When the F-P pair (F_C–P_Si) in 4H-silicon carbide (ground-state structure at each charge state q) is calculated with DFT-HSE06 (remark: not checked against measurements), the lowest principal value of the elastic dipole (positive if it expands the crystal) (charge 0) is -12.9 eV, the middle principal value of the elastic dipole (positive if it expands the crystal) (charge 0) is 10.9 eV and the highest principal value of the elastic dipole (positive if it expands the crystal) (charge 0) is 25.7 eV.
We ran DFT-r2SCAN on the C-H pair (C_i–H_i) in diamond cubic silicon (ground-state structure at each charge state q) and found that its lowest principal value of the elastic dipole (positive if it expands the crystal) (charge 0) is -3.8 eV, its middle principal value of the elastic dipole (positive if it expands the crystal) (charge 0) is 5.4 eV and its highest principal value of the elastic dipole (positive if it expands the crystal) (charge 0) is 15.4 eV.
We ran DFT-HSE06 on Os on Ga's site in InGaZnO4 (P2/m) (with its cations ordered, in its lowest form at each charge) (remark: the spin is unsure; not checked against measurements) and found that its lowest principal value of the elastic dipole (positive if it expands the crystal) (charge +1, Fermi level at the valence band top) is 4.1 eV, its middle principal value of the elastic dipole (positive if it expands the crystal) (charge +1, Fermi level at the valence band top) is 5.5 eV and its highest principal value of the elastic dipole (positive if it expands the crystal) (charge +1, Fermi level at the valence band top) is 9.1 eV.
We ran DFT-r2SCAN on the Zr-vacancy pair (Zr_Al–Va_Al) in wurtzite aluminum nitride (ground-state structure at each charge state q) (remark: not checked against measurements) and found that its lowest principal value of the elastic dipole (positive if it expands the crystal) (charge -2, Fermi level at the valence band top) is -11.2 eV, its middle principal value of the elastic dipole (positive if it expands the crystal) (charge -2, Fermi level at the valence band top) is 27.9 eV and its highest principal value of the elastic dipole (positive if it expands the crystal) (charge -2, Fermi level at the valence band top) is 30.7 eV.
When interstitial Ti in monoclinic HfO2 (P21/c) (in its lowest form at each charge) is calculated with DFT-r2SCAN (remark: the spin is unsure; not checked against measurements), the lowest principal value of the elastic dipole (positive if it expands the crystal) (charge +2, Fermi level at the valence band top) is -1.3 eV, the middle principal value of the elastic dipole (positive if it expands the crystal) (charge +2, Fermi level at the valence band top) is 9.8 eV and the highest principal value of the elastic dipole (positive if it expands the crystal) (charge +2, Fermi level at the valence band top) is 21.7 eV.
We ran DD-r²SCAN on a substitutional Ge impurity at the Si site (Ge_Si) in beta-silicon nitride (ground-state structure at each charge state q) (remark: not checked against measurements) and found that its lowest principal value of the elastic dipole (positive if it expands the crystal) (charge -2, Fermi level at the valence band top) is 4.3 eV, its middle principal value of the elastic dipole (positive if it expands the crystal) (charge -2, Fermi level at the valence band top) is 5.3 eV and its highest principal value of the elastic dipole (positive if it expands the crystal) (charge -2, Fermi level at the valence band top) is 21.8 eV.
We ran DD-r²SCAN on Al on Ti's site next to F on O's site in anatase TiO2 (I41/amd) (in its lowest form at each charge) (remark: not checked against measurements) and found that its lowest principal value of the elastic dipole (positive if it expands the crystal) (charge 0) is -4.0 eV, its middle principal value of the elastic dipole (positive if it expands the crystal) (charge 0) is -3.2 eV and its highest principal value of the elastic dipole (positive if it expands the crystal) (charge 0) is -3.2 eV.
When the F-N pair (F_O–N_O) in cubic indium(III) oxide (ground-state structure at each charge state q) is calculated with DD-r²SCAN (remark: not checked against measurements), the lowest principal value of the elastic dipole (positive if it expands the crystal) (charge 0) is 3.5 eV, the middle principal value of the elastic dipole (positive if it expands the crystal) (charge 0) is 4.7 eV and the highest principal value of the elastic dipole (positive if it expands the crystal) (charge 0) is 5.5 eV.